monoclinic (P21/c) ZrO2 with Sr on 3.12% of the cation sites and compensating vacancies on 1.56% of the O sites, clamped to the polar phase's (001) plane at +1% biaxial strain, in its own lowest orientation, one quasi-random Zr31SrO63 cell by r2SCAN+rVV10 => effective coordination number (ECN) of Sr 5.8, mean bond length around Sr 2.408 Å, effective coordination number (ECN) of Zr 6.6, mean bond length around Zr 2.146 Å, effective coordination number (ECN) of O 3.4, mean bond length around O 2.149 Å
polar orthorhombic (Pca21) ZrO2 with Sr on 6.25% of the cation sites and compensating vacancies on 3.12% of the O sites, with the dopants filling adjacent cation planes in turn, normal to the polar phase's c axis, stress-free, Zr30Sr2O62 cell by r2SCAN+rVV10 => effective coordination number (ECN) of Sr 6.5, mean bond length around Sr 2.460 Å, effective coordination number (ECN) of Zr 6.5, mean bond length around Zr 2.139 Å, effective coordination number (ECN) of O 3.3, mean bond length around O 2.143 Å